First-principles data

Calculations on monoclinic CoSr₄N₃ (C2/m, #12) with r²SCAN (remark: the magnetic order is undecided) yield a largest atom-resolved magnetic moment of 2.06 Bohr magnetons, a magnetisation μ0M of 0.00 T, a magnitude of the spin polarisation of the Fermi-level density of states of 0.00 % and an energy by which FM order is favored over the best competing order of -11 meV per magnetic atom.

With r²SCAN, we obtain for tetragonal VTb₃ (P4/mmm, #123) (remark: 4f moments left out) a largest atom-resolved magnetic moment of 3.18 Bohr magnetons, a magnetisation μ0M of 0.00 T, a magnitude of the spin polarisation of the Fermi-level density of states of 0.00 % and an energy by which FM order is favored over the best competing order of -49 meV per magnetic atom.

Calculations on orthorhombic Pd₁₁CoTi₃Sc (Amm2, #38) with r²SCAN (remark: the magnetic order is undecided) yield a largest atom-resolved magnetic moment of 1.84 Bohr magnetons, a magnetisation μ0M of 0.07 T, a magnitude of the spin polarisation of the Fermi-level density of states of 60 % and an energy by which FM order is favored over the best competing order of 2 meV per magnetic atom.

With r2SCAN+rVV10, we obtain for Fe2CuAuP2 (P21/m) a largest atom-resolved magnetic moment of 1.53 Bohr magnetons, a magnetisation μ0M of 0.00 T and a magnitude of the spin polarisation of the Fermi-level density of states of 0.00 %.